Simulation summary

- polar orthorhombic (Pca21) Hf0.5Zr0.5O2 with Ce on 6.25% of the cation sites, (111) film at +2% biaxial strain, one quasi-random Hf15Zr15Ce2O64 cell, single domain, axis 1 the long one and 3 along the polarization as counted from fluorite: r2SCAN+rVV10 (remark: not checked against measurements) effective thin-film piezoelectric coefficient d33,f (substrate-clamped, along the surface normal) -1.71 pm/V
- single gas-phase pair of neutral He and Hf atoms, lowest state found, a positive value means Hf is the positive end of the dipole: scalar-relativistic r2SCAN permanent dipole moment (PDM) at R = 0.35 Å 0.47 D, permanent dipole moment (PDM) at R = 0.4 Å 0.49 D, permanent dipole moment (PDM) at R = 0.45 Å 0.44 D, permanent dipole moment (PDM) at R = 0.5 Å 0.61 D, permanent dipole moment (PDM) at R = 0.6 Å 0.98 D, permanent dipole moment (PDM) at R = 0.7 Å 1.30 D
- cleavage by aqueous HF2⁻ of the P–O bond in the PSG cluster model PO(OH)2-OPO(OH)2, with 3 extra explicit water molecules and 1 M etchant, via an associative route: PBE0-D3(BJ)/SMD//B3LYP-D4 (remark: this method missed its lab check) reactant-complex free energy at 25 °C, referenced to the free reactants -62.3 kJ/mol, G(TS1) − G(separated reactants) for P–F bond formation with H transfer at 25 °C 32.1 kJ/mol, ΔG of the first intermediate (adduct) vs. separated reactants at 25 °C 12.8 kJ/mol, G(INT2, adduct) − G(separated reactants) at 25 °C -11.9 kJ/mol, G_rel of TS3 (breaking P···O bond, 3 H transfers, zero at separated reactants, 25 °C) -0.4 kJ/mol, Gibbs free energy change from the separated reactants to the product complex at 25 °C -85.3 kJ/mol
- H atom transfer from adsorbed Si3H8 to the Si-terminated CoSi2(111) surface, leaving SiH3SiH2SiH2*: harmonic transition-state theory on r2SCAN+rVV10//rev-vdW-DF2 (remark: the same calculation in rev-vdW-DF2 missed its lab check on barriers; an adsorbed state has a lower form, perhaps behind a barrier; the saddle is mainly another motion than the bond's breaking) log10 of the forward rate constant in s⁻¹ at 200 °C 10.5, log10 of the forward rate constant in s⁻¹ at 300 °C 10.9, log10 of the forward rate constant in s⁻¹ at 400 °C 11.1
- a Si dangling bond (backed by two Si and one O) near the interface of SiO2 on Si(001) under 1.5% biaxial tension, 0.7 Å into the Si from interface 2, total charge 0, reaction: Si• + H2 → Si-H + H: r2SCAN+rVV10 (remark: one path at one site in one model; the released atom ends up bonded, not free; the same calculation in HSE06 missed its lab check) forward reaction barrier 0.47 eV, reverse barrier 0.56 eV, reaction energy ΔEr (EFS − EIS) -0.09 eV
- CH3CH2CH2CH adsorbate on the N/Ti-terminated TiN(100) facet: rev-vdW-DF2 (remark: this method missed its lab check) E_f (vs. CH4(g), H2(g)) 3.46 eV
- Sc-doped InGaZnO4 (R3m, 25% of Zn sites substituted, 3.1×10²¹ cm⁻³), crystalline, Ga and Zn in distinct layers, ordered neutral dopants, lattice constants fixed at pristine r2SCAN values, SOC neglected: LAK on r2SCAN geometries (remark: the same calculation in HSE06 missed its lab check) cc component of the optical mass tensor for undoped host bands rigidly filled to the same electron density 0.960 m_e, conductivity effective mass perpendicular to c (pristine host, rigid-band model, same electron density) 0.555 m_e
- the Σ59 (553)[1-10] symmetric tilt grain boundary in bcc Mo: r2SCAN nearest-neighbor Mo-Mo distance (shortest) 2.38 Å
- N on O's site in amorphous Ga-Zn oxide (Ga:Zn = 2:1), at an O site originally bonded to Ga at 1.83 Å, Ga at 1.94 Å, Zn at 2.09 Å: r2SCAN (remark: a learned potential made the glass; not checked against measurements, and a related check on crystals missed; one site in one model; includes a lasting rearrangement of the glass) (-/+) CTL above the VBM 0.75 eV
- SiOCH, modeled as methylated amorphous SiO2 with 2.8 Si-CH3 and 1.4 OH per nm², reaction O-[C4H12NSi]* + Ru(EtCp)(dmpd) → O-Ru(EtCp)* + [C4H12NSi]dmpd (Ru(EtCp)(dmpd) = (2,4-dimethylpentadienyl)(ethylcyclopentadienyl)ruthenium) at a full inhibitor layer of bis(dimethylamino)dimethylsilane (bound by SiMe2(NMe2)2 + H* → SiC4H12N* + C2H7N; 0.7 per nm²), slab cell with a surface area of 1.45 nm²: HSE06-D3(BJ)//r2SCAN+rVV10 (remark: not checked against measurements; one patch of a glass that a learned potential made; the slab may have a lower form) ΔEr for forming the adsorbed products from the non-interacting reactants 0.92 eV, E(separated products) − E(separated reactants) 2.85 eV
- isolated Al adatom on the bare NiAl(110) surface, no chemical reaction with the support: RPBE (remark: the same calculation in r2SCAN+rVV10 missed its lab check) binding energy relative to the free atom (positive = bound) 2.78 eV
- amorphous indium gallium zinc oxide with an atomic ratio of In:Ga:Zn = 3:1:2, O atom (bonded to 3 In and 1 Zn; 3.41 Å from the defect) at interstitial H (charge +1; as a hydroxyl; nearest metals In at 2.6 Å, In at 2.6 Å, In at 2.7 Å, In at 3.1 Å and In at 3.3 Å): LAK on r2SCAN geometries (remark: such values missed their lab check; a learned potential made the glass) C_Q (e²qQ/h) of ¹⁷O 3.78 MHz
- H3O⁺-assisted cleavage of the Si–N bond of Si(NH2)3-NH2 (a Si3N4 model cluster) by HF in water, associative route in 1 M pre-associated etchant with 3 extra explicit solvent waters: ωB97M-V/SMD//B3LYP-D4 (remark: this method missed its lab check) electronic energy of the entrance-channel complex relative to the separated-reactant asymptote -116.0 kJ/mol, ΔE‡_el (separated reactants → TS1, Si-O bond formation) -101.0 kJ/mol, ΔEel (separated reactants → INT1 adduct) -159.8 kJ/mol, electronic energy change from the isolated reactants to transition state 2 (hydrogen transfer) -140.9 kJ/mol, electronic energy of the adduct intermediate IM2 with respect to the separated reactants -182.7 kJ/mol, TS3 electronic energy relative to the sum of the isolated reactant energies (2-fold H transfer) -162.9 kJ/mol
- interstitial chlorine in amorphous indium gallium oxide (In:Ga = 1:2), site average, EF at the conduction-band edge, referenced to ½Cl2: DD-PBE0 (remark: a learned potential made the glass; not checked against measurements) energy required to form the defect in charge state -1 -0.91 eV
- gas-phase dissociation MoCp2(OH)2 → MoCp(OH)2 + Cp: B2GP-PLYP-D3(BJ)//ωB97X-D3(BJ) (remark: not checked against measurements; a ground state's spin is unsure) bond dissociation energy (BDE) at 0 K 2.84 eV
- gas-phase dissociative ionization e⁻ + GeCl2(NHMe2) → GeCl(NHMe2) + Cl⁺ + 2 e⁻: PBE0-D3(BJ)//ωB97X-D3(BJ) (remark: not checked against measurements) minimum energy thermochemically required for the reaction at 0 K 17.12 eV